## Bi2O2Se in I4/mmm, +3% uniaxial strain along [001]
PW91 results
calculated minimum direct band gap: 1.547 eV